Computed values

formula & case & functional & remark & vertical level above valence band of 4H-SiC (charge -2 to -1) [eV] & relaxation energy after the vertical transition (charge -2 to -1) [eV] & mass-weighted displacement ΔQ between the charge states (-1/-2) [amu^½ Å] \\
\hline
one Si atom replacing C in the vicinity of the SiO2/4H-SiC(1-100) interface & site with 1 O and 3 Si neighbors in amorphous SiO2, 0.2 Å away from interface 1 & HSE06 & one site in one model; one charge is only metastable; this method missed its lab check & 3.32 & 0.68 & 2.6 \\